DFT results

r2SCAN run on Mg2CdO3 (space group P-3m1) finished: m_e* (∥ ab) = 0.35 m₀, electron effective mass along c = 0.31 m₀